Relaxed structures from a DFT study of Zr on Si's site near the interface of orthorhombic Hf0.5Zr0.5O2(100) on amorphous SiO2

They can include metastable forms and reference structures, such as a clean host or a free molecule. Learned potentials proposed many of the starting structures, and made any amorphous part.

A periodic cell (Hf25O174Si36Zr26, charge -1, net moment 1 μB), relaxed in HSE06:
261
Lattice="11.3069 0 0 0.0483 11.343 0 0 0 25.8547" pbc="T T T"
O 9.709 7.985 0.048
O 11.23 10.235 0.064
O 6.781 1.059 0.152
O 2.902 5.991 0.154
O 4.979 7.634 0.241
O 9.342 1.897 0.297
O 0.375 6.789 0.324
O 7.289 8.84 0.254
O 4.922 4.134 0.398
O 2.476 10.918 0.386
Zr 2.423 1.828 0.973
Zr 9.134 4.133 0.975
Hf 1.117 4.982 0.981
Hf 3.587 9.299 1.082
Zr 11.315 8.586 1.235
Zr 4.665 5.83 1.31
Zr 6.856 10.69 1.278
Hf 10.478 0.596 1.45
Hf 5.932 2.783 1.363
Hf 8.24 7.398 1.422
O 8.809 10.745 1.745
O 4.261 1.614 1.773
O 10.93 3.719 1.854
O 6.606 6.201 1.876
O 1.887 8.457 1.891
O 7.702 3.327 2.434
O 2.03 3.403 2.439
O 5.336 10.087 2.397
O 0.948 1.089 2.464
O 8.902 5.614 2.593
O 9.918 7.929 2.583
O 6.493 1.023 2.73
O 3.202 5.584 2.65
O 4.173 7.914 2.669
O 11.042 10.231 2.703
O 0.717 6.16 2.935
O 5.301 4.055 2.986
O 7.501 8.696 2.959
O 3.035 10.745 3.028
O 9.81 1.63 3.102
Zr 4.616 0.511 3.621
Zr 0.269 2.85 3.63
Zr 2.443 7.33 3.633
Zr 7.072 5.12 3.665
Zr 9.285 9.694 3.747
Hf 7.965 1.813 4.027
Hf 3.441 4.079 4.021
Hf 10.321 6.303 4.036
Hf 5.669 8.592 3.975
Hf 1.278 10.883 3.997
O 3.525 1.994 4.447
O 10.357 4.247 4.515
O 5.85 6.537 4.473
O 1.28 8.798 4.505
O 8.119 11.106 4.521
O 0.531 1.286 5.034
O 5.083 10.346 5.021
O 7.314 3.561 5.052
O 2.774 5.819 5.12
O 9.592 8.098 5.066
O 1.697 3.557 5.213
O 8.49 5.827 5.216
O 6.213 1.294 5.318
O 3.971 8.077 5.269
O 10.745 10.377 5.278
O 9.196 2.025 5.742
O 4.702 4.267 5.7
O 0.211 6.538 5.715
O 6.992 8.829 5.658
O 2.493 11.09 5.712
Zr 2.324 1.811 6.292
Zr 9.123 4.081 6.306
Zr 4.577 6.344 6.299
Zr 0.105 8.637 6.29
Zr 6.866 10.896 6.294
Hf 10.39 0.636 6.628
Hf 8.14 7.434 6.597
Hf 3.657 9.68 6.625
Hf 5.862 2.875 6.664
Hf 1.387 5.137 6.668
O 4.155 1.725 7.148
O 10.964 3.996 7.148
O 6.43 6.26 7.107
O 1.944 8.542 7.136
O 8.702 10.829 7.159
O 0.855 1.148 7.607
O 9.919 7.963 7.637
O 5.422 10.226 7.633
O 7.633 3.441 7.701
O 3.155 5.68 7.705
O 8.778 5.702 7.817
O 11.077 10.232 7.838
O 2.018 3.405 7.892
O 4.28 7.983 7.875
O 6.531 1.162 7.954
O 0.778 6.274 8.348
O 7.543 8.569 8.316
O 9.78 1.757 8.39
O 5.241 3.966 8.398
O 3.079 10.809 8.361
Zr 0.21 2.892 8.946
Zr 6.932 5.227 8.898
Zr 2.526 7.422 8.908
Zr 9.258 9.744 8.877
Zr 4.74 0.645 8.965
Hf 10.223 6.41 9.17
Hf 1.259 10.857 9.212
Hf 7.952 1.926 9.327
Hf 5.721 8.695 9.283
Hf 3.425 4.001 9.402
O 10.268 4.351 9.749
O 5.698 6.596 9.697
O 1.255 8.782 9.671
O 3.508 1.969 9.892
O 8.313 11.275 9.933
O 0.608 1.24 10.131
O 9.63 8.163 10.221
O 5.189 10.455 10.212
O 2.752 5.838 10.331
O 7.31 3.717 10.373
O 8.402 6.006 10.364
O 10.742 10.368 10.357
O 1.524 3.628 10.521
O 6.203 1.432 10.602
O 3.929 8.177 10.561
O 7.03 8.97 10.922
O 11.3 6.527 11.011
O 9.145 2.218 11.104
O 4.703 4.295 11.052
O 2.363 10.855 11.153
Zr 9.051 4.318 11.445
Zr 0.139 8.645 11.445
Zr 4.47 6.369 11.496
Hf 10.009 0.431 11.635
Zr 2.163 1.685 11.59
Zr 6.748 10.976 11.652
Hf 8.248 7.59 11.809
Hf 1.253 5.284 11.916
Hf 6.038 3.063 12.093
O 6.417 6.391 12.148
O 1.835 8.152 12.267
Hf 3.34 9.474 12.261
O 10.796 4.063 12.498
O 8.478 11.088 12.542
O 0.149 1.5 12.664
O 8.821 5.885 12.943
O 9.885 8.224 12.875
O 10.995 10.337 12.909
O 3.065 5.684 13.008
O 5.052 10.521 13.005
O 6.191 1.273 13.151
O 3.598 1.441 13.164
O 1.733 3.361 13.17
O 7.664 3.815 13.162
O 4.645 7.727 13.202
Si 0.172 2.916 13.391
O 7.285 8.343 13.499
Si 6.149 7.249 13.564
O 5.088 3.736 13.659
Si 4.842 0.607 13.796
O 0.785 5.966 13.787
Si 10.314 9.335 13.994
Si 7.904 5.179 14.091
O 2.635 9.974 14.091
Zr 3.356 3.532 14.439
Si 2.231 6.2 14.432
O 6.594 6.049 14.604
O 0.269 8.795 14.832
O 10.985 2.784 14.882
Si 1.844 9.055 15.132
O 9.177 9.654 15.108
O 2.536 7.596 15.159
O 4.824 0.643 15.442
O 8.785 5.002 15.431
O 2.726 5.072 15.464
O 2.708 2.102 15.698
O 0.247 0.357 15.977
Si 10.978 1.84 16.186
O 9.479 7.406 16.441
Si 4.008 1.638 16.472
O 4.851 3.094 16.545
O 9.417 1.644 16.57
Si 9.182 8.995 16.601
Si 9.382 5.82 16.698
O 1.767 9.68 16.651
O 10.768 5.107 17.13
Si 0.497 10.561 17.126
O 0.423 2.675 17.348
O 7.348 3.041 17.257
O 7.751 9.189 17.404
O 10.416 9.724 17.382
Si 5.902 3.581 17.694
Si 8.592 2.205 17.828
O 3.763 1.183 18.007
O 8.495 5.588 18.01
Si 10.978 3.857 18.146
O 5.97 5.163 18.062
O 0.767 0.021 18.502
O 8.051 0.964 18.701
O 9.588 3.173 18.673
Si 7.215 5.814 18.92
Si 7.042 8.94 18.871
O 5.49 2.801 19.041
O 7.204 7.383 19.223
O 5.44 9.127 19.218
Si 4.287 1.805 19.422
O 0.535 4.322 19.402
O 1.261 6.886 19.709
O 7.808 9.944 19.881
Si 8.432 0.064 19.984
O 0.547 9.368 20.027
Si 0.299 10.947 19.973
O 10.056 11.262 20.126
O 4.876 0.593 20.279
O 7.358 5.053 20.333
O 3.27 2.598 20.42
Si 1.107 5.426 20.394
O 3.069 8.719 20.425
Si 1.527 8.236 20.567
Si 4.672 8.81 20.635
O 2.574 5.036 20.899
O 1 0.384 21.157
O 5.015 4.348 21.231
O 7.937 0.834 21.29
Si 3.513 3.866 21.439
O 5.194 7.456 21.356
Si 6.537 4.599 21.646
O 0.164 5.549 21.704
Si 4.725 0.161 21.831
O 5.023 9.922 21.763
O 1.03 7.978 22.089
O 7.18 3.23 22.189
O 3.269 0.45 22.394
Si 7.246 1.649 22.462
Si 1.689 0.628 22.583
O 5.788 0.996 22.714
O 6.512 5.755 22.783
Si 0.453 6.659 22.853
Si 5.485 7.01 22.891
O 3.308 3.652 23.034
O 1.356 2.099 23.17
O 4.12 6.662 23.661
O 10.412 6.796 23.719
O 1.254 10.891 23.697
O 8.161 1.47 23.785
O 1.641 6.259 23.848
O 6.203 8.189 23.76
Si 2.464 2.829 24.152
Si 2.863 6.946 24.677
O 3.283 1.724 24.973
O 2.718 8.473 25.172
Si 7.97 1.919 25.301
Si 10.214 6.451 25.306
Si 5.907 8.66 25.263
Si 1.166 11.077 25.286
O 1.854 3.57 25.508
O 10.704 4.812 25.554
O 5.239 10.088 25.636
O 7.468 3.411 25.664
O 0.605 1.197 25.797
O 8.664 5.902 25.84

A periodic cell (Hf25O174Si36Zr26, charge -2), relaxed in HSE06:
261
Lattice="11.3069 0 0 0.0483 11.343 0 0 0 25.8547" pbc="T T T"
O 9.718 7.977 0.047
O 2.916 5.991 0.123
O 11.233 10.224 0.065
O 6.779 1.06 0.16
O 4.988 7.636 0.232
O 7.298 8.845 0.247
O 9.345 1.897 0.299
O 0.396 6.795 0.311
O 4.93 4.139 0.384
O 2.478 10.915 0.383
Zr 2.414 1.822 0.986
Zr 9.143 4.136 0.983
Hf 1.142 4.998 1.014
Hf 3.592 9.3 1.084
Zr 11.313 8.579 1.245
Zr 4.663 5.832 1.305
Zr 6.855 10.689 1.292
Hf 5.926 2.788 1.363
Hf 8.237 7.395 1.418
Hf 10.474 0.591 1.458
O 8.807 10.747 1.742
O 4.255 1.623 1.775
O 10.936 3.724 1.86
O 6.607 6.199 1.863
O 1.892 8.457 1.875
O 7.692 3.326 2.432
O 2.019 3.385 2.45
O 5.322 10.081 2.392
O 0.941 1.081 2.467
O 3.147 5.567 2.591
O 8.897 5.613 2.59
O 9.906 7.928 2.584
O 6.483 1.019 2.729
O 4.173 7.892 2.658
O 11.037 10.227 2.705
O 0.695 6.174 2.921
O 7.491 8.705 2.945
O 5.285 4.077 2.969
O 3.029 10.743 3.024
O 9.801 1.631 3.098
Zr 4.609 0.513 3.634
Zr 0.253 2.847 3.645
Zr 2.438 7.329 3.632
Zr 7.068 5.121 3.667
Zr 9.282 9.687 3.756
Hf 7.953 1.815 4.035
Hf 3.427 4.078 4.006
Hf 10.31 6.301 4.049
Hf 5.665 8.59 3.976
Hf 1.276 10.881 4.007
O 3.518 1.998 4.443
O 10.345 4.247 4.513
O 5.849 6.538 4.454
O 1.273 8.795 4.493
O 8.112 11.102 4.513
O 0.521 1.284 5.04
O 7.301 3.562 5.045
O 5.079 10.343 5.017
O 2.768 5.806 5.066
O 9.576 8.092 5.067
O 1.686 3.557 5.211
O 8.48 5.823 5.218
O 6.204 1.294 5.307
O 3.954 8.076 5.251
O 10.742 10.369 5.275
O 9.187 2.018 5.736
O 4.684 4.263 5.691
O 0.212 6.54 5.706
O 6.978 8.817 5.653
O 2.486 11.092 5.708
Zr 2.318 1.829 6.311
Zr 9.097 4.078 6.324
Zr 4.557 6.346 6.295
Zr 0.097 8.628 6.299
Zr 6.866 10.899 6.291
Hf 10.388 0.629 6.631
Hf 8.116 7.418 6.615
Hf 3.639 9.672 6.625
Hf 5.828 2.877 6.68
Hf 1.387 5.131 6.676
O 4.153 1.683 7.127
O 10.945 3.999 7.142
O 6.402 6.24 7.112
O 1.93 8.536 7.128
O 8.706 10.813 7.145
O 0.858 1.144 7.614
O 3.108 5.776 7.62
O 9.907 7.951 7.631
O 5.418 10.227 7.626
O 7.608 3.431 7.691
O 8.739 5.693 7.826
O 11.079 10.23 7.842
O 6.54 1.14 7.929
O 2.027 3.423 7.905
O 4.276 7.999 7.873
O 7.535 8.581 8.307
O 9.769 1.744 8.366
O 5.199 3.912 8.422
O 0.755 6.271 8.351
O 3.072 10.759 8.354
Zr 4.747 0.597 8.936
Zr 0.205 2.881 8.926
Zr 6.842 5.195 8.937
Zr 2.522 7.393 8.901
Zr 9.259 9.733 8.875
Hf 10.198 6.383 9.171
Hf 1.268 10.855 9.24
Hf 7.953 1.912 9.315
Hf 5.718 8.706 9.277
Hf 3.409 3.852 9.66
O 10.235 4.343 9.727
O 5.704 6.66 9.688
O 1.26 8.771 9.675
O 3.411 1.803 9.844
O 8.309 11.263 9.919
O 0.574 1.22 10.15
O 9.622 8.143 10.216
O 5.171 10.446 10.227
O 7.348 3.677 10.35
O 2.751 5.795 10.362
O 8.371 6.001 10.373
O 10.738 10.337 10.356
O 1.392 3.589 10.505
O 6.18 1.427 10.576
O 3.908 8.183 10.562
O 7.034 8.985 10.921
O 4.937 4.441 10.97
O 11.302 6.503 11.014
O 9.155 2.201 11.09
O 2.351 10.874 11.174
Zr 9.046 4.317 11.43
Zr 0.139 8.612 11.438
Zr 4.48 6.405 11.495
Hf 10.022 0.424 11.617
Zr 2.188 1.754 11.589
Zr 6.742 10.981 11.655
Hf 8.242 7.596 11.808
Hf 1.263 5.248 11.93
Hf 6.041 3.072 12.072
O 6.427 6.443 12.153
O 1.833 8.161 12.283
Hf 3.327 9.491 12.265
O 10.749 4.067 12.524
O 8.474 11.105 12.531
O 0.142 1.492 12.659
O 8.819 5.899 12.944
O 9.886 8.221 12.879
O 10.998 10.335 12.908
O 3.079 5.668 13.016
O 5.046 10.513 13.018
O 6.156 1.274 13.137
O 3.542 1.396 13.19
O 1.656 3.354 13.164
O 7.678 3.818 13.155
O 4.643 7.737 13.223
Si 0.108 2.9 13.394
O 7.288 8.374 13.514
Si 6.155 7.277 13.575
O 5.147 3.762 13.652
Si 4.821 0.601 13.802
O 0.796 5.966 13.79
Si 10.322 9.335 13.989
Si 7.904 5.185 14.082
O 2.641 9.961 14.112
Zr 3.361 3.546 14.287
Si 2.241 6.182 14.447
O 6.604 6.066 14.604
O 0.268 8.795 14.845
O 10.912 2.756 14.882
Si 1.845 9.04 15.144
O 9.187 9.662 15.109
O 2.53 7.578 15.187
O 4.819 0.664 15.448
O 2.753 5.036 15.44
O 8.78 5.007 15.433
O 2.736 2.183 15.66
O 0.266 0.353 15.975
Si 10.979 1.828 16.19
Si 4.015 1.706 16.448
O 9.484 7.41 16.444
O 9.435 1.606 16.626
O 4.913 3.111 16.559
Si 9.191 9.001 16.596
Si 9.389 5.821 16.692
O 1.767 9.665 16.668
O 10.781 5.112 17.119
Si 0.504 10.559 17.128
O 0.443 2.681 17.326
O 7.394 3.064 17.305
O 7.761 9.196 17.404
O 10.419 9.729 17.389
Si 5.934 3.589 17.716
Si 8.624 2.211 17.87
O 3.743 1.248 17.989
O 8.524 5.595 18.022
Si 11.013 3.865 18.133
O 5.994 5.173 18.086
O 0.763 0.037 18.5
O 8.06 0.986 18.749
O 9.638 3.178 18.695
Si 7.243 5.821 18.931
Si 7.056 8.943 18.869
O 5.509 2.808 19.063
O 7.232 7.391 19.233
O 5.454 9.126 19.212
Si 4.283 1.828 19.41
O 0.589 4.336 19.376
O 1.293 6.899 19.705
O 7.816 9.945 19.886
Si 8.443 0.06 20.008
O 0.58 9.382 20.017
Si 0.312 10.958 19.974
O 10.066 11.249 20.144
O 4.844 0.589 20.254
O 7.385 5.063 20.347
O 3.283 2.618 20.432
Si 1.136 5.437 20.386
O 3.091 8.725 20.444
Si 1.547 8.246 20.568
Si 4.696 8.818 20.636
O 2.595 5.054 20.917
O 1.005 0.402 21.158
O 7.95 0.811 21.324
O 5.035 4.358 21.251
O 5.226 7.466 21.352
Si 3.53 3.879 21.457
Si 6.56 4.607 21.655
O 0.172 5.559 21.682
Si 4.722 0.172 21.813
O 5.054 9.938 21.754
O 1.021 7.989 22.081
O 7.209 3.235 22.189
O 3.269 0.436 22.395
Si 7.249 1.655 22.47
Si 1.692 0.637 22.589
O 5.773 1.031 22.688
O 6.537 5.765 22.79
Si 0.458 6.662 22.843
Si 5.506 7.018 22.89
O 3.32 3.658 23.049
O 1.368 2.11 23.174
O 4.134 6.668 23.641
O 10.421 6.785 23.715
O 1.247 10.898 23.696
O 8.149 1.465 23.798
O 1.659 6.267 23.82
O 6.215 8.201 23.757
Si 2.472 2.834 24.169
Si 2.875 6.954 24.659
O 3.286 1.72 24.978
O 2.736 8.479 25.151
Si 7.969 1.92 25.314
Si 10.229 6.445 25.309
Si 5.914 8.667 25.263
Si 1.164 11.072 25.289
O 1.863 3.569 25.526
O 10.718 4.814 25.567
O 5.245 10.093 25.634
O 7.471 3.414 25.665
O 0.601 1.192 25.798
O 8.672 5.898 25.835
